Calculated properties

GFN1-xTB (tight binding) predicts that SnSi5 (space group P3m1) has a cell volume per atom of 23.4 A^3/atom.
MACE-MPA-0 (machine-learned potential) gives SrCaVMnO6 (space group Pmmm) a cell volume per atom of 11.7 A^3/atom.